Calculated properties

PBE+D3(BJ) predicts that Fe4AsPCl2 (space group P4mm) (+3% biaxial strain in the (001) plane, other dimensions held) has a mean nearest-neighbour distance of 2.370 Å, a shortest Cl–neighbor distance in the first coordination shell of 2.419 Å and a longest center-to-vertex distance in the Cl coordination polyhedron of 2.433 Å.

WC gives a sheet of TaVNb2S8 (-2.4% biaxial strain in its plane) a computed bandgap energy of 0.0 eV.